DFT results

compound	system	method	remark	result
hcp Ru(0001) with an ordered adlayer of one O atom per two primitive surface cells	p(2×1) pattern, 13 Å² surface cell	r²SCAN	the layer's order was imposed	d(Ru–O), mean over bonds between added atoms and substrate 1.99 Å
hcp Ru(10-10) under a thin melt-quenched RuO2 layer	layer of 42 atoms per nm², mean of 2 samples, cut with its top layer 0.78 Å above the next, 92 Å² surface cell	r²SCAN	a learned potential made the layer	d(Ru–O), mean over bonds between added atoms and substrate 2.10 Å; mean distance between added Ru atoms and their bonded Ru neighbors in the substrate 2.92 Å